{"compound": "gas-phase negative ion formation via e⁻ + C₂F₅ → CF₃CF + F⁻", "system": "parent molecule: pentafluoroethyl radical", "method": "ωB97M-V//ωB97X-D3(BJ)", "remark": "not checked against measurements", "thermodynamic threshold energy at 0 K [eV]": 1.38}
{"compound": "gas-phase dissociative ionization e⁻ + tBuSH → StBu⁺ (rearranged) + H + 2 e⁻", "system": "parent molecule: tert-butanethiol", "method": "B2GP-PLYP-D3(BJ)//ωB97X-D3(BJ)", "remark": "not checked against measurements", "thermodynamic threshold energy at 0 K [eV]": 9.97}
{"compound": "gas-phase EI fragmentation pathway Co(CO)(NO)(PF₃) + e⁻ → [Co(CO)(PF₃)]⁺ + NO + 2e⁻", "method": "B2GP-PLYP-D3(BJ)//ωB97X-D3(BJ)", "remark": "not checked against measurements", "thermodynamic threshold energy at 0 K [eV]": 8.34}
{"compound": "the gas-phase dissociative ionization e⁻ + Ta(O)H(OiPr)2 → TaH(OiPr)2⁺ + O + 2 e⁻", "method": "ωB97M-V//ωB97X-D3(BJ)", "remark": "not checked against measurements", "thermodynamic threshold energy at 0 K [eV]": 14.25}
{"compound": "electron-induced dipolar dissociation of gaseous SiHCl₂ into H⁻ and SiCl₂⁺", "method": "PBE0-D3(BJ)//ωB97X-D3(BJ)", "remark": "not checked against measurements", "thermodynamic threshold energy at 0 K [eV]": 10.94}
{"compound": "BeBr⁺ + Br + 2e⁻ channel in electron ionization of gaseous BeBr₂", "method": "B2GP-PLYP-D3(BJ)//ωB97X-D3(BJ)", "remark": "not checked against measurements", "thermodynamic threshold energy at 0 K [eV]": 13.26}
{"compound": "the gas-phase dissociative electron attachment e⁻ + ZrCl4(AsH3) → ZrCl3(AsH3) + Cl⁻", "method": "ωB97M-V//ωB97X-D3(BJ)", "remark": "not checked against measurements", "thermodynamic threshold energy at 0 K [eV]": 1.11}
{"compound": "gas-phase EI fragmentation pathway W(OH)₃ + e⁻ → [W(OH)₂]⁺ + OH + 2e⁻", "method": "ωB97M-V//ωB97X-D3(BJ)", "remark": "not checked against measurements; a ground state's spin is unsure", "thermodynamic threshold energy at 0 K [eV]": 11.30}
{"compound": "gas-phase dissociative ionization e⁻ + Se(tBu)Cl → Se(tBu) + Cl⁺ + 2 e⁻", "method": "PBE0-D3(BJ)//ωB97X-D3(BJ)", "remark": "not checked against measurements", "thermodynamic threshold energy at 0 K [eV]": 15.76}
{"compound": "dissociative ionization of gaseous TaCl₄I into TaCl₄ + I⁺ + 2 e⁻ by electron impact", "method": "ωB97M-V//ωB97X-D3(BJ)", "remark": "not checked against measurements; includes a large, rough spin-orbit shift", "thermodynamic threshold energy at 0 K [eV]": 12.25}
{"compound": "the gas-phase dissociative ionization e⁻ + CHF3 → CHF2⁺ + F + 2 e⁻", "method": "PBE0-D3(BJ)//ωB97X-D3(BJ)", "thermodynamic threshold energy at 0 K [eV]": 14.07}
{"compound": "the gas-phase dissociative ionization e⁻ + SiMe(NH2) → SiMe⁺ + NH2 + 2 e⁻", "method": "PBE0-D3(BJ)//ωB97X-D3(BJ)", "remark": "not checked against measurements", "thermodynamic threshold energy at 0 K [eV]": 11.48}
{"compound": "gas-phase dissociative electron attachment e⁻ + GeCl3(acac) → GeCl2(acac)⁻ (rearranged) + Cl", "system": "acac: acetylacetonato", "method": "B2GP-PLYP-D3(BJ)//ωB97X-D3(BJ)", "remark": "not checked against measurements", "thermodynamic threshold energy at 0 K [eV]": 0.14}
{"compound": "gas-phase dissociative ionization e⁻ + SnCl4(thf) → SnCl4⁺ + THF + 2 e⁻", "system": "thf: tetrahydrofuran", "method": "PBE0-D3(BJ)//ωB97X-D3(BJ)", "remark": "not checked against measurements", "thermodynamic threshold energy at 0 K [eV]": 11.57}
{"compound": "reaction AlCl(OH₂)(g) + e⁻ → AlCl(g) + H₂O⁺(g) + 2e⁻", "method": "PBE0-D3(BJ)//ωB97X-D3(BJ)", "remark": "not checked against measurements", "thermodynamic threshold energy at 0 K [eV]": 12.74}
{"compound": "gas-phase negative ion formation via e⁻ + GaO₂ → GaO + O⁻", "method": "r2SCAN-D4//ωB97X-D3(BJ)", "remark": "not checked against measurements", "thermodynamic threshold energy at 0 K [eV]": 1.87}